Simulation summary

the chromium manganese silicide CrMnSi4 (P4/mmm, No. 123) was studied in r2SCAN meta-GGA, where its mean atomic volume equals 11.6 A^3/atom.
In experiments on F4LiLu (I41/a), the band gap is 10.4 eV (scheelite, single crystal). scheelite F4LiLu was studied in HSE06 hybrid DFT, where its calculated E_g equals 10.07 eV.
Within r2SCAN, quasi-harmonic to first order, B2MoO6Y (R-3, No. 148) is found to have an average linear CTE at 300 K (r2SCAN) of 2.9 10⁻⁶/K, a mean α_L (r²SCAN, 300–1000 K) of 4.1 10⁻⁶/K, a thermodynamic Gruneisen parameter γ_th at T = 300 K from the r2SCAN meta-GGA of 0.57 and an α_V B_T (300 K, r²SCAN) of 1.38 MPa/K.
the mercury molybdenum oxide Hg3MoO4 (P2/c, No. 13) was studied in r2SCAN+rVV10, where its volumetric mass density equals 9.16 g/cm3, its formation energy ΔE_cp relative to the most competing phases equals 26 meV per atom and its crystal binding energy relative to isolated atoms equals 3.65 eV atom⁻¹.
The (101) facet of manganese copper arsenide Mn3Cu2As3 (I4/mmm, No. 139) was studied in r2SCAN meta-GGA, where its surface energy per unit area equals 0.95 J/m2.
TaAlSi (Fdd2) was studied in r2SCAN meta-GGA, where its modulus of rigidity (G) equals 104 GPa and its Young's modulus (Y) equals 260 GPa.
Within r2SCAN meta-GGA, Y2Au2Sn (P42/mnm) is found to have a formation energy from the elements of -0.92 eV atom⁻¹.
Within r2SCAN meta-GGA, the titanium rhenium ruthenium boride TiRe3Ru2B9 (P-62m, No. 189) is found to have a net spin moment of 0.00 μB per atom.